DFT results

Within r2SCAN+rVV10, Ti4GaC3 (P63/mmc) (partner: Ru(0001)) is found to have a work of adhesion to Ru(0001) by r2SCAN+rVV10 of 5.50 J/m² and a wetting ratio with Ru(0001) by r2SCAN+rVV10 of 0.85.
Within r2SCAN+rVV10, cubic titanium monocarbide (partner: Ru(0001), face: (1 1 1)) is found to have a work of adhesion to Ru(0001) by r2SCAN+rVV10 of 2.62 J/m², a wetting ratio with Ru(0001) by r2SCAN+rVV10 of 0.41 and an energy of the interface with Ru(0001) by r2SCAN+rVV10 of 5.54 J/m².